Relaxed structures from a DFT study of the aqueous oxidation of the Si-Si bond of SiH(SiH3)(OH)-SiH3 (a cluster model of silicon) by H2O2 with HF; 3 further explicit waters, its parts already together

They can include metastable forms and fragments. Learned potentials proposed many of the starting structures.

The reactants' complex (1 F, 17 H, 6 O and 3 Si atoms, singlet), relaxed in B3LYP-D4 in a continuum of water:
27
pbc="F F F"
O 0.321 0.221 -1.336
Si -1.161 -0.141 -2.022
Si -1.068 -2.384 -2.712
Si -2.927 0.218 -0.507
O 1.485 -1.402 0.398
O 0.339 -1.824 1.16
F 1.786 2.038 2.206
O 3.107 0.11 1.86
O -0.414 0.382 2.508
O 0.608 2.596 -0.206
H 0.443 1.131 -0.931
H -1.385 0.728 -3.214
H 0.065 -2.609 -3.651
H -2.337 -2.733 -3.405
H -0.901 -3.287 -1.544
H -2.889 -0.768 0.604
H -2.866 1.587 0.073
H -4.224 0.069 -1.223
H 1.084 -0.813 -0.309
H 0.093 -1.01 1.687
H 0.309 1.043 2.498
H 2.429 1.182 2.044
H 2.533 -0.498 1.305
H 3.902 0.294 1.332
H -0.575 0.2 3.447
H 1.174 3.197 -0.715
H 1.069 2.472 0.652

The products' complex (1 F, 17 H, 6 O and 3 Si atoms, singlet), relaxed in B3LYP-D4 in a continuum of water:
27
pbc="F F F"
O -0.352 -1.284 1.081
Si 0.194 0.056 1.87
Si -1.531 1.603 2.248
Si 2.997 0.832 0.773
O 1.342 0.816 0.936
O 1.368 -2.106 -0.937
F -2.059 -1.227 -2.836
O -2.628 -1.031 -0.214
O 0.176 1.857 -1.455
O 0.191 -0.508 -2.747
H 1.279 -3.05 -1.138
H 0.882 -0.418 3.094
H -1.032 2.709 3.107
H -1.987 2.173 0.953
H -2.683 0.952 2.923
H 3.529 2.072 1.384
H 3.57 -0.353 1.453
H 3.312 0.807 -0.672
H -2.494 -1.14 -1.185
H 0.771 -1.942 -0.171
H -1.024 -0.899 -2.811
H -3.281 -1.703 0.034
H -1.218 -1.221 0.574
H -0.73 2.141 -1.256
H 0.553 1.602 -0.589
H 0.664 -1.12 -2.115
H 0.189 0.384 -2.301

An intermediate (1 F, 17 H, 6 O and 3 Si atoms, singlet), relaxed in B3LYP-D4 in a continuum of water:
27
pbc="F F F"
O -0.02 1.554 0.858
Si -0.526 1.386 -0.785
Si -2.797 1.646 -1.333
Si 0.925 0.683 -2.506
O -0.778 -0.498 -0.364
O -1.736 -0.753 0.699
F 0.715 -2.359 -0.398
O 2.958 -1.181 0.504
O 1.447 -0.008 2.222
O -0.345 -1.732 2.859
H 0.204 2.471 1.079
H -0.185 2.867 -1.086
H -3.584 0.393 -1.515
H -3.51 2.46 -0.305
H -2.888 2.414 -2.61
H 2.333 1.019 -2.146
H 0.581 1.5 -3.706
H 0.91 -0.746 -2.925
H 0.068 -1.536 -0.371
H -2.405 -1.3 0.25
H 2.108 -0.458 1.58
H 3.596 -1.804 0.886
H 2.256 -1.736 0.094
H -0.93 -1.527 2.09
H 0.869 0.635 1.656
H 0.8 -0.739 2.538
H -0.065 -2.652 2.734
